{"formula": "AlLuCs₂O₄", "sg": "I-4", "xc": "DD-RSH-CAM with spin-orbit coupling", "calculated lowest direct band-to-band transition energy minus band gap in DD-RSH-CAM [eV]": 0.00}
{"formula": "PbCa₂Cl₆", "sg": "P-6", "xc": "DD-RSH-CAM with spin-orbit coupling", "calculated lowest direct band-to-band transition energy minus band gap in DD-RSH-CAM [eV]": 0.00}
{"formula": "Y₂SrSe₄", "sg": "C2/m", "xc": "DD-RSH-CAM with spin-orbit coupling", "calculated lowest direct band-to-band transition energy minus band gap in DD-RSH-CAM [eV]": 0.21}
{"formula": "copper(I) vanadate", "sg": "I-42m", "xc": "DD-RSH-CAM with spin-orbit coupling", "calculated lowest direct band-to-band transition energy minus band gap in DD-RSH-CAM [eV]": 0.24}